a layer of surface-bound CH3 on a (110) slab of tetragonal MoSi2 terminated by both Mo and Si atoms (lateral cell area: 1.25 nm²) was studied in r²SCAN+rVV10//rev-vdW-DF2 (remark: not checked against measurements), where its average chemisorption or physisorption energy per adsorbate at 0.8 per nm², negative if bound equals -1.90 eV, its average chemisorption or physisorption energy per adsorbate at 5.6 per nm², negative if bound equals -1.86 eV and its average chemisorption or physisorption energy per adsorbate at 7.2 per nm², negative if bound equals -1.81 eV.
adsorbed CH3 on the (110) surface of molybdenum (lateral cell area: 1.12 nm²) was studied in optB88-vdW//rev-vdW-DF2, where its average chemisorption or physisorption energy per adsorbate at 0.9 per nm², negative if bound equals -2.58 eV, its average chemisorption or physisorption energy per adsorbate at 3.6 per nm², negative if bound equals -2.58 eV, its average chemisorption or physisorption energy per adsorbate at 5.3 per nm², negative if bound equals -2.50 eV, its average chemisorption or physisorption energy per adsorbate at 7.1 per nm², negative if bound equals -2.36 eV, its average chemisorption or physisorption energy per adsorbate at 8.9 per nm², negative if bound equals -2.19 eV and its average chemisorption or physisorption energy per adsorbate at 9.8 per nm², negative if bound equals -2.05 eV.
Within RPBE//rev-vdW-DF2, NH3 overlayer on δ-Ni2Si(100) with Ni termination (Miller indices for b < a < c) (lateral cell area: 1.05 nm²) (remark: not checked against measurements) is found to have an average chemisorption or physisorption energy per adsorbate at 1.0 per nm², negative if bound of -0.83 eV, an average chemisorption or physisorption energy per adsorbate at 1.9 per nm², negative if bound of -0.74 eV, an average chemisorption or physisorption energy per adsorbate at 2.9 per nm², negative if bound of -0.62 eV, an average chemisorption or physisorption energy per adsorbate at 3.8 per nm², negative if bound of -0.50 eV, an average chemisorption or physisorption energy per adsorbate at 4.8 per nm², negative if bound of -0.38 eV and an average chemisorption or physisorption energy per adsorbate at 5.7 per nm², negative if bound of -0.28 eV.
an adlayer of AlF on Al/Ni-terminated NiAl(110) (0.94 nm² cell) was studied in optB88-vdW//rev-vdW-DF2 (remark: not checked against measurements; lies above a mixture of thinner and denser layers in rev-vdW-DF2), where its average chemisorption or physisorption energy per adsorbate at 4.3 per nm², negative if bound equals -2.10 eV, its average chemisorption or physisorption energy per adsorbate at 6.4 per nm², negative if bound equals -2.20 eV and its average chemisorption or physisorption energy per adsorbate at 11.7 per nm², negative if bound equals -2.15 eV.